Compound	Symmetry	Method	Sr 4d partial density of states at the Fermi level per eV per Sr atom	C 2p partial density of states at the Fermi level per eV per C atom	O 2p partial density of states at the Fermi level per eV per O atom
KSr$_3$(CO$_3$)$_4$	R32	DFT (r2SCAN)	0.063	0.002	1.01